Calculated properties

According to ωB97M(2) with measured sublimation enthalpies, the reaction 5/2 Al(C2H5)3(g) + 1/2 [RuF5]2(g) → Ru(s) + 5/2 Al(C2H5)2F(g) + 5/2 C2H4(g) + 5/2 HF(g) (remark: the same calculation in ωB97M-V missed its lab check) has a reaction enthalpy at 298 K of -6.02 eV.
At the binary-encounter-Bethe (BEB) theory on G0W0 levels//ωB97X-D3(BJ) level, gaseous WCl2Br2 (name: dibromodichlorotungsten) (remark: not checked against measurements) shows a total electron-impact ionization cross section at 70 eV of 20.4 Å², a total electron-impact ionization cross section at 100 eV of 19.2 Å², a total electron-impact ionization cross section at 200 eV of 14.7 Å², a total electron-impact ionization cross section at 500 eV of 8.33 Å² and a total electron-impact ionization cross section at 1000 eV of 4.98 Å².